Simulation summary

Q: What does PET-MAD corrected by r²SCAN, by classical dynamics at 300 K give for NbP in I41md (temperature: 1600)?
A: The linear expansion coefficient α at room temperature from MD with a DFT-corrected force field is 6.6 10⁻⁶/K.